Cd3Br2Cl4 [P-1]; PBE+D3(BJ); harmonic mean of the directional hole effective masses: 1.248 m_0; G_Hill: 9.12 GPa; isotropic Young's modulus in the Voigt–Reuss–Hill (VRH) scheme: 23.59 GPa; highest Γ-point phonon frequency of the simulation cell: 212.3 cm⁻¹; energy relative to the composition-weighted average of CdCl2 and CdBr2 in their R-3m forms: 1.731 meV per atom; Poisson's ratio (Hill): 0.294
Hf2SSe3 [P-3m1]; PBE+D3(BJ); harmonic mean of the directional hole effective masses: 0.292 m_0